First-principles data

According to DFT (r2SCAN), SnRhTi (space group No. 8) has a RI for light linearly polarised in the direction θ = 20° (from z), φ = 0° (from x) of 4.930, an index of refraction for b-polarized light of 5.001 and a RI for light linearly polarised in the direction θ = 70° (from z), φ = 180° (from x) of 5.085.

At the r2SCAN+U level, MnH2P2O7 (space group No. 15) (300 K) shows a median mean free path of heat carriers of 18 nm, a v_median of heat-carrying phonons of 2.9 km/s and a τ_median of heat-conducting phonons of 5.3 ps.

At the r2SCAN+rVV10 level, BiMo2O10 (space group No. 11) (remark: has imaginary modes; without LO-TO splitting) shows a highest Γ-point phonon frequency of 1083 cm⁻¹.

At the r2SCAN+rVV10 level, CaSr3Se4 (space group No. 65) shows an atomic volume of 29 Å^3/atom.

At the r2SCAN+rVV10 level, AlCrS3 (space group Cmc21) (at 600 K) shows a median mean free path of heat carriers of 58 nm, a v_median of heat-carrying phonons of 3.4 km/s and a τ_median of heat-conducting phonons of 15 ps.

According to r2SCAN + spin-orbit coupling, electrons in AgCd2GaS4 (space group I-42m) has a (S²σ/τ)_max at room temperature of 1.6 ×10¹⁰ W/(m K² s), a (S²σ/τ)_max at T = 600 K of 4.5 ×10¹⁰ W/(m K² s) and a (S²σ/τ)_max at T = 900 K of 8.1 ×10¹⁰ W/(m K² s).

According to DFT (r2SCAN), pyrite-type MgO2 has a Fröhlich polaron constant α of conduction electrons of 4.80, a binding energy of the electron polaron of 366 meV, a hole Fröhlich parameter αh of 5.76 and an average LO phonon energy of 71 meV.

According to r2SCAN + spin-orbit coupling, electron transport in Cd4Te3Se (space group No. 215) has a (S²σ/τ)_max at room temperature of 1.1 ×10¹⁰ W/(m K² s), a (S²σ/τ)_max at T = 600 K of 3.1 ×10¹⁰ W/(m K² s) and a (S²σ/τ)_max at T = 900 K of 5.8 ×10¹⁰ W/(m K² s).

At the r2SCAN + spin-orbit coupling level, electron transport in CuSiAsS (space group No. 160) (remark: The undoped crystal's own electrons and holes change the coefficient by 10 μV/K or more up to 10¹⁹ per cm³ at 600 K and up to 10¹⁹ at 900 K, and the second set's often at heavier doping and lower temperature too. Those values hang on the gap, and on giving electrons and holes the same relaxation time. r2SCAN usually makes a gap too narrow. HSE06 gives these bands a gap of 0.99 eV) shows a Seebeck coefficient (1e+18 cm⁻³ doping, 300 K) of -481 μV/K, a Seebeck coefficient (1e+19 cm⁻³ doping, 300 K) of -286 μV/K, a Seebeck coefficient (1e+20 cm⁻³ doping, 300 K) of -118 μV/K and a Seebeck coefficient (1e+21 cm⁻³ doping, 300 K) of -44 μV/K.

At the r2SCAN + spin-orbit coupling level, electron transport in Cd2OsC6N6 (space group No. 162) shows a Seebeck coefficient (1e+18 cm⁻³ doping, 600 K) of -562 μV/K, a Seebeck coefficient (1e+19 cm⁻³ doping, 600 K) of -367 μV/K, a Seebeck coefficient (1e+20 cm⁻³ doping, 600 K) of -195 μV/K and a Seebeck coefficient (1e+21 cm⁻³ doping, 600 K) of -110 μV/K.

At the DFT (r2SCAN) level, Ta2Mg3O8 (space group No. 64) shows a phonon free energy Fph(50 K) of 72 meV/atom, a phonon free energy Fph(100 K) of 71 meV/atom, a phonon free energy Fph(200 K) of 63 meV/atom, a phonon free energy Fph(298 K) of 48 meV/atom, a phonon free energy Fph(600 K) of -33 meV/atom and a phonon free energy Fph(1000 K) of -194 meV/atom.

At the HSE06 + spin-orbit coupling level, free holes in TaGaSr4O8 (space group No. 65) shows a Seebeck coefficient (1e+18 cm⁻³ doping, 300 K) of 642 μV/K, a Seebeck coefficient (1e+19 cm⁻³ doping, 300 K) of 444 μV/K, a Seebeck coefficient (1e+20 cm⁻³ doping, 300 K) of 252 μV/K and a Seebeck coefficient (1e+21 cm⁻³ doping, 300 K) of 95 μV/K.

At the r2SCAN + spin-orbit coupling level, electron transport in Co5Ta4As5 (space group No. 82) (remark: The undoped crystal's own electrons and holes change the coefficient by 10 μV/K or more up to 10¹⁸ per cm³ at 900 K, and the second set's often at heavier doping and lower temperature too. Those values hang on the gap, and on giving electrons and holes the same relaxation time. r2SCAN usually makes a gap too narrow. HSE06 gives these bands a gap of 1.81 eV) shows a Seebeck coefficient (1e+18 cm⁻³ doping, 300 K) of -707 μV/K, a Seebeck coefficient (1e+19 cm⁻³ doping, 300 K) of -509 μV/K, a Seebeck coefficient (1e+20 cm⁻³ doping, 300 K) of -311 μV/K and a Seebeck coefficient (1e+21 cm⁻³ doping, 300 K) of -125 μV/K.

According to DFT (r2SCAN), La6CrGe2S14 (space group P1) (at 600 K) has a median mean free path of heat carriers of 23 nm, a v_median of heat-carrying phonons of 2.6 km/s and a τ_median of heat-conducting phonons of 7.5 ps.

At the DFT (r2SCAN) level, MnAlGe (space group Pnma) (at 300 K) shows a phononic part of the thermal conductivity for heat flow along the crystallographic a axis of 3.5 W/m·K, a lattice thermal conductivity κl in the b direction of 4.0 W/m·K and a κph ∥ c of 3.6 W/m·K.

According to r2SCAN+U, CoBiSeO6 (space group No. 163) (300 K) has a phonon frequency at which cumulative κ_lat reaches 50% of the total of 86 cm⁻¹ and a phonon frequency at which cumulative κ_lat reaches 90% of the total of 349 cm⁻¹.